DFT results

* m-zirconia, substitutional Ge impurity at the Zr site paired with an O interstitial, charge +1, C1 symmetry, local vibrational mode: the only one, mainly a stretch of O-O: DFT (r2SCAN) (remark: its lab check passed, but had no case like this) Δω_harm (¹⁶O → ¹⁸O at the defect O) -31.6 cm⁻¹, harmonic ¹⁶O → ¹⁸O isotope shift for an O atom 1.34 Å from the defect O atom -29.8 cm⁻¹